[r²SCAN+rVV10] Se vacancy with added H near the interface of amorphous HfO2 on monolayer WSe2, 1.6 Å from interface 1, on the WSe₂ monolayer side (remark: one site in one model; not checked against measurements): passivation reaction energy (negative if exothermic) exchanging atoms with H2 molecules (Fermi level at mid-gap of monolayer WSe2) = -0.28 eV
[hybrid DFT (HSE06)] amorphous Al₂O₃/bixbyite In₂O₃(001) heterostructure containing a near-interface Ga_In center with extra H, 3.7 Å past interface 1 into the bixbyite In₂O₃ (remark: one site in one model; not checked against measurements): defect passivation energy for atom exchange with H₂ molecules at a mid-gap Fermi level in bixbyite-type In₂O₃ (negative when exothermic) = -1.56 eV
[hybrid DFT (HSE06)] near-interfacial V_O defect with one H atom added, a-HfO₂ on a-SiO₂, d_int = 0.3 Å (in a-HfO₂, from interface #1) (remark: one site in one model; a lower structure may be missing; not checked against measurements): DFT reaction energy of passivation against H₂ molecules, EF at mid-gap in amorphous HfO₂ (negative values exothermic) = -0.54 eV
[HISS] Ge dangling bond (backed by three Ge) with added H near the interface of nitrided GeO2 on Ge(001), depth in Ge = 0.9 Å, relative to interface 2 (remark: one site in one model; a lower structure may be missing; not checked against measurements): ΔE_rxn for passivation (ref. molecular H₂, EF at Ge midgap, neg. = exothermic) = -0.58 eV
[DFT (r2SCAN)] near-interfacial V_O defect with one H atom added, a-Al₂O₃ on a-InGaZnO₄, d_int = 0.2 Å (in a-InGaZnO₄, from interface #1) (remark: one site in one model; a lower structure may be missing; the passivant doesn't stay bonded at the defect; its depth differs with its charge; not checked against measurements): DFT reaction energy of passivation against H₂ molecules, EF at mid-gap in amorphous InGaZnO₄ (negative values exothermic) = -1.45 eV
[HISS] near-interfacial V_O defect with one H atom added, a-Al₂O₃ on a-In₃GaZn₂O₈, d_int = 0.4 Å (in a-In₃GaZn₂O₈, from interface #1) (remark: one site in one model; a lower structure may be missing; the passivant doesn't stay bonded at the defect; its depth differs with its charge; not checked against measurements): DFT reaction energy of passivation against H₂ molecules, EF at mid-gap in amorphous In₃GaZn₂O₈ (negative values exothermic) = -1.73 eV
[HISS] near-interfacial V_O defect with one H atom added, a-SiO₂ on a-InGaZnO₄, d_int = 6.3 Å (in a-InGaZnO₄, from interface #2) (remark: one site in one model; an unsure charge correction; a lower structure may be missing; the passivant doesn't stay bonded at the defect; not checked against measurements): DFT reaction energy of passivation against H₂ molecules, EF at mid-gap in amorphous InGaZnO₄ (negative values exothermic) = -2.03 eV
[HISS] N dangling bond (backed by three Ga) with added H near the interface of Al2O3 on Al0.25Ga0.75N(0001), 1.2 Å from the Al₂O₃/N-face Al₀.₂₅Ga₀.₇₅N(0001̄) interface (interface 2), on the Al₀.₂₅Ga₀.₇₅N side (remark: one site in one model; a lower structure may be missing; not checked against measurements): passivation reaction energy relative to H₂ molecules, with the Fermi level at Al₀.₂₅Ga₀.₇₅N midgap (negative if exothermic) = -2.26 eV
[DFT (r2SCAN)] a Si dangling bond (backed by three Si) with added H near the interface of nitrided SiO2 on Si(001), 1.4 Å into the Si from interface 1 (remark: one site in one model; a lower structure may be missing; the same calculation in HSE06 missed its lab check): ΔE_rxn for passivation (ref. molecular H₂, EF at Si midgap, neg. = exothermic) = -1.14 eV
[hybrid DFT (HSE06)] Si vacancy with added 4 H near the interface of SiO2 on the polar faces of 4H-SiC, 3.2 Å inside 4H-SiC from interface 1, SiO₂/4H-SiC on the (0001) Si face (remark: one site in one model; the defect moves or rebonds away from this site; not checked against measurements): ΔE_pass (molecular H₂ reference, EF at 4H-SiC midgap, negative if exothermic) = -6.45 eV
[HISS] missing O atom with 2 H atoms added, near the boundary of amorphous Al₂O₃ on amorphous SiO₂, d_int = 0.6 Å (in a-Al₂O₃, from interface #1) (remark: one site in one model; a lower structure may be missing; includes a wider rearrangement of the stack; not checked against measurements): DFT reaction energy of passivation against H₂ molecules, EF at mid-gap in amorphous Al₂O₃ (negative values exothermic) = -1.42 eV
[DFT (r2SCAN)] an O vacancy with added 2 H near the interface of amorphous HfO2 on amorphous InGaZn4O7, 1.8 Å into the amorphous InGaZn4O7 from interface 1 (remark: one site in one model; a lower structure may be missing; the passivant doesn't stay bonded at the defect; not checked against measurements): DFT reaction energy of passivation against H₂ molecules, EF at mid-gap in amorphous InGaZn₄O₇ (negative values exothermic) = -2.72 eV
[hybrid DFT (HSE06)] Ge dangling bond (backed by two Ge and one Si) with added H near the interface of SiO2 on relaxed Si0.25Ge0.75(001), distance from interface 2 into the Si₀.₂₅Ge₀.₇₅: 0.5 Å (remark: one site in one model; a lower structure may be missing; this method missed its lab check): passivation reaction energy relative to H₂ molecules, with the Fermi level at Si₀.₂₅Ge₀.₇₅ midgap (negative if exothermic) = -0.83 eV
[hybrid DFT (HSE06)] an N dangling bond (backed by two Si and one Ga) with added H near the interface of Si3N4 on the polar faces of GaN, 1.4 Å into the amorphous Si3N4 from interface 1, the Ga face, (0001), of GaN against Si3N4 (remark: one site in one model; a lower structure may be missing; not checked against measurements): passivation reaction energy relative to H₂ molecules, with the Fermi level at GaN midgap (negative if exothermic) = -1.69 eV
[hybrid DFT (HSE06)] Si dangling bond (backed by two Si and one O) with added H near the interface of HfO2/nitrided SiO2 on Si(001), 0.4 Å beneath the top (001) surface of Si in contact with SiO₂, interface 1 (remark: one site in one model; a lower structure may be missing; this method missed its lab check): ΔE_rxn for passivation (ref. molecular H₂, EF at Si midgap, neg. = exothermic) = -1.36 eV
[DFT (r2SCAN)] defect complex of Hf_Zn and H near the interface of amorphous Al₂O₃ on amorphous InGaZn₄O₇, d_int = 2.3 Å (in a-InGaZn₄O₇, from interface #1) (remark: one site in one model; not checked against measurements): DFT reaction energy of passivation against H₂ molecules, EF at mid-gap in amorphous InGaZn₄O₇ (negative values exothermic) = -0.83 eV
[hybrid DFT (HSE06)] O vacancy with added H near the interface of SiO2 on the polar faces of GaN, 0.7 Å into amorphous SiO₂ from interface 1 (Ga face, (0001), of GaN) (remark: one site in one model; not checked against measurements): passivation reaction energy relative to H₂ molecules, with the Fermi level at GaN midgap (negative if exothermic) = -1.03 eV
[hybrid DFT (HSE06)] DB_Si (Si2O back-bond configuration) with added H near the Al₂O₃/Si(001) interface, 0.6 Å beneath the top (001) surface of Si in contact with Al₂O₃, interface 1 (remark: one site in one model; a lower structure may be missing; this method missed its lab check): ΔE_rxn for passivation (ref. molecular H₂, EF at Si midgap, neg. = exothermic) = -1.15 eV
[hybrid DFT (HSE06)] an O vacancy with added H near the interface of amorphous Al2O3 on amorphous InGa3Zn2O8, 0.7 Å into the amorphous Al2O3 from interface 1 (remark: one site in one model; a lower structure may be missing; the passivant doesn't stay bonded at the defect; includes a wider rearrangement of the stack; not checked against measurements): DFT reaction energy of passivation against H₂ molecules, EF at mid-gap in amorphous InGa₃Zn₂O₈ (negative values exothermic) = -2.30 eV
[hybrid DFT (HSE06)] near-interfacial V_O defect with one H atom added, a-HfO₂ on a-In₃GaZn₂O₈, d_int = 5.1 Å (in a-HfO₂, from interface #1) (remark: one site in one model; the defect moves or rebonds away from this site; a lower structure may be missing; the passivant doesn't stay bonded at the defect; not checked against measurements): DFT reaction energy of passivation against H₂ molecules, EF at mid-gap in amorphous In₃GaZn₂O₈ (negative values exothermic) = -1.38 eV
[hybrid DFT (HSE06)] near-interfacial V_O defect with one H atom added, a-HfO₂ on a-In₂O₃, d_int = 2.4 Å (in a-In₂O₃, from interface #1) (remark: one site in one model; a lower structure may be missing; the passivant doesn't stay bonded at the defect; includes a wider rearrangement of the stack; not checked against measurements): DFT reaction energy of passivation against H₂ molecules, EF at mid-gap in amorphous In₂O₃ (negative values exothermic) = -1.85 eV
[DFT (r2SCAN)] Si dangling bond (backed by two Ge and one O) with added H near the interface of HfO2/SiO2 on Si0.75Ge0.25(001) strained to Si, interface 4: lower (001) face of Si₀.₇₅Ge₀.₂₅ abutting SiO₂, 0.4 Å into Si₀.₇₅Ge₀.₂₅ (remark: one site in one model; a lower structure may be missing; the same calculation in HSE06 missed its lab check): passivation reaction energy relative to H₂ molecules, with the Fermi level at Si₀.₇₅Ge₀.₂₅ midgap (negative if exothermic) = -1.33 eV
[hybrid DFT (HSE06)] missing O atom with 2 H atoms added, near the boundary of amorphous HfO₂ on amorphous InGa₃Zn₂O₈, d_int = 0.1 Å (in a-HfO₂, from interface #2) (remark: one site in one model; the defect moves or rebonds away from this site; a lower structure may be missing; the passivant doesn't stay bonded at the defect; includes a wider rearrangement of the stack; not checked against measurements): DFT reaction energy of passivation against H₂ molecules, EF at mid-gap in amorphous InGa₃Zn₂O₈ (negative values exothermic) = -2.60 eV
[HISS] a Si vacancy with added 2 H near the interface of Si3N4 on Si(001), 3.8 Å into the Si from interface 1 (remark: one site in one model; the defect moves or rebonds away from this site; includes a wider rearrangement of the stack; not checked against measurements): ΔE_rxn for passivation (ref. molecular H₂, EF at Si midgap, neg. = exothermic) = -1.26 eV